P substituting for Se in Cd2SSe in P-4m2 (1 in 8) was studied in LDA (remark: doubtful), where its total spin moment ms of the cell equals 0.327 μ_B and its maximum site-projected spin moment equals 0.163 μ_B.
A neutral sulfur interstitial in ZnCd5STe5 in Pmm2, orthorhombic (periodic cell with 24 atoms) was studied in HSE06, where its computed largest gap near EF equals 1.524 eV and its computed energy gap between occupied and unoccupied states equals 1.524 eV.
A (100)-oriented film of rhodium monoarsenide (around 11 Å in thickness) was studied in HSE06, where its D(E) averaged from about 0.2 eV below to about 0.2 eV above EF equals 0.307 states/eV per atom.
The (110) facet of Ni3Co2 in I4/mmm, tetragonal (t_film = 6.9 Å) was studied in r2SCAN, where its total magnetic moment per atom equals 1.2 Bohr magnetons per atom.